[TM] TaRh (P2/m, No. 10), (001)-oriented surface, 11.3 Å film: electronic DOS in a window of about ±0.2 eV centered on the Fermi energy = 0.718 states/eV per atom
[vdW-DF] MgPd2Cu, thin (110)-oriented layer, about 11 Å thick, with Mn for the outermost Cu: electronic DOS in a window of about ±0.2 eV centered on the Fermi energy = 0.347 states/eV per atom, highest spin moment of any atom = 4.240 μ_B
[HISS] Pt4PdZn5 (P4/mmm, No. 123): electronic DOS in a window of about ±0.2 eV centered on the Fermi energy = 0.176 states/eV per atom
[r2SCAN+SOC] RhBi2 (P-1), (010) surface, 12.8 Å film: electronic DOS in a window of about ±0.2 eV centered on the Fermi energy = 0.516 states/eV per atom
[r²SCAN] Ru3Pt5 (P4/mmm, No. 123): electronic DOS in a window of about ±0.2 eV centered on the Fermi energy = 1.262 states/eV per atom
[HLE17] SrMgAl4 (P6/mmm, No. 191), (10-10)-oriented surface, 4.0 Å film (remark: doubtful): electronic DOS in a window of about ±0.2 eV centered on the Fermi energy = 0.417 states/eV per atom
[r2SCAN-L] ordered InP0.6As0.4 (R-3m, No. 166): electronic DOS in a window of about ±0.2 eV centered on the Fermi energy = 0.481 states/eV per atom
[r²SCAN] LaCu2InGe (P4/nmm, No. 129), (100)-oriented surface, 4.3 Å film: electronic DOS in a window of about ±0.2 eV centered on the Fermi energy = 0.764 states/eV per atom
[optB88-vdW] LaIr4Ge6 (I-42m, No. 121), (001)-oriented surface, 13.4 Å film: electronic DOS in a window of about ±0.2 eV centered on the Fermi energy = 0.494 states/eV per atom
[rev-vdW-DF2] Ta4Ru (I4/m, No. 87): electronic DOS in a window of about ±0.2 eV centered on the Fermi energy = 0.639 states/eV per atom
[BEEF-vdW] LuIrSn (P-62m, No. 189), (10-10)-oriented surface, 12.9 Å film (remark: doubtful): electronic DOS in a window of about ±0.2 eV centered on the Fermi energy = 0.635 states/eV per atom
[GGA-PBEsol] Y2FeGa6, thin (111)-oriented layer, about 15 Å thick (on the ordered crystal's own axes), with Al for the outermost Ga: electronic DOS in a window of about ±0.2 eV centered on the Fermi energy = 0.506 states/eV per atom, spin polarisation near the Fermi level = -25.14 %, highest spin moment of any atom = 1.777 μ_B
[GGA-PBEsol] Ti3PdAl2, thin (100)-oriented layer, about 10 Å thick ({110} on the underlying tetragonal axes), with In for the outermost Al: electronic DOS in a window of about ±0.2 eV centered on the Fermi energy = 1.036 states/eV per atom, spin polarisation near the Fermi level = -5.65 %, highest spin moment of any atom = 0.553 μ_B
[HSE] TiPd2Sn, thin (110)-oriented layer, about 9 Å thick, with Ni for the outermost Pd: electronic DOS in a window of about ±0.2 eV centered on the Fermi energy = 0.511 states/eV per atom
[r²SCAN] WRuO4 (Cmmm, No. 65): electronic DOS in a window of about ±0.2 eV centered on the Fermi energy = 0.398 states/eV per atom
[GGA-PBEsol] WIr2Ga (P4/mmm, No. 123), (110)-oriented surface, 4.0 Å film: electronic DOS in a window of about ±0.2 eV centered on the Fermi energy = 0.932 states/eV per atom
[r2SCAN+rVV10] B8 AlP, (10-10)-oriented surface, 9.3 Å film: electronic DOS in a window of about ±0.2 eV centered on the Fermi energy = 0.180 states/eV per atom
[GGA-PBEsol] IrIn2 (Fm-3m, No. 225), (110)-oriented surface, 6.7 Å film (remark: doubtful): electronic DOS in a window of about ±0.2 eV centered on the Fermi energy = 0.495 states/eV per atom
[rVV10] MgNb2Ir3 (P4/mmm), (110) surface, 8.2 Å film (remark: doubtful): electronic DOS in a window of about ±0.2 eV centered on the Fermi energy = 0.697 states/eV per atom
[HSE] MnPt2Ni9, (0001) film, about 12 Å thick ({111} on the underlying cubic axes): electronic DOS in a window of about ±0.2 eV centered on the Fermi energy = 0.253 states/eV per atom, spin polarisation near the Fermi level = -11.57 %, highest spin moment of any atom = 3.917 μ_B
[r2SCAN+SOC] HfSnS2 (R-3m, No. 166): electronic DOS in a window of about ±0.2 eV centered on the Fermi energy = 0.450 states/eV per atom, average vF = 6.789 10⁵ m/s
[HSE] NiHfAs2 (Pnma, No. 62), (001)-oriented surface, 13.0 Å film: electronic DOS in a window of about ±0.2 eV centered on the Fermi energy = 0.325 states/eV per atom
[GGA-PBEsol] BaCaZn (C2/m, No. 12), (010)-oriented surface, 8.9 Å film: electronic DOS in a window of about ±0.2 eV centered on the Fermi energy = 1.178 states/eV per atom
[GGA-PBEsol] TaW3 (Immm, No. 71): electronic DOS in a window of about ±0.2 eV centered on the Fermi energy = 0.372 states/eV per atom, average vF = 7.893 10⁵ m/s
[GGA-PBEsol] Nb2W4Mo3 (P-3m1, No. 164): electronic DOS in a window of about ±0.2 eV centered on the Fermi energy = 0.499 states/eV per atom
[r²SCAN] Mg5In6Al (Immm, No. 71), (001)-oriented surface, 6.8 Å film: electronic DOS in a window of about ±0.2 eV centered on the Fermi energy = 0.543 states/eV per atom
[HSE] SrAu2ZnGa (I-4m2), (100) surface, 12.9 Å film: electronic DOS in a window of about ±0.2 eV centered on the Fermi energy = 0.391 states/eV per atom
[PBEsol+SOC] MgTaGe, thin (001)-oriented layer, about 14 Å thick (on the ordered crystal's own axes): electronic DOS in a window of about ±0.2 eV centered on the Fermi energy = 0.571 states/eV per atom
[MS0] Ba2Ca3Ag2 (C2/m, No. 12), (110)-oriented surface, 12.6 Å film: electronic DOS in a window of about ±0.2 eV centered on the Fermi energy = 0.940 states/eV per atom
[GGA-PBEsol] BaSrIn (F-43m), (110) surface, 5.8 Å film: electronic DOS in a window of about ±0.2 eV centered on the Fermi energy = 1.679 states/eV per atom
[r2SCAN+SOC] AuSn5P4 (I4/mmm, No. 139): electronic DOS in a window of about ±0.2 eV centered on the Fermi energy = 0.381 states/eV per atom
[AM05] Mg3CuAl3Ge2 (P-62m, No. 189), (10-10)-oriented surface, 17.4 Å film: electronic DOS in a window of about ±0.2 eV centered on the Fermi energy = 0.251 states/eV per atom